We ran r²SCAN-L on tetragonal ordered Ba₀.₅Sr₀.₅TiN₂ [I4̄, no. 82] and found that its mixing enthalpy with respect to I4̄2d BaTiN₂ and I4̄2d SrTiN₂ is 13.20 meV atom⁻¹.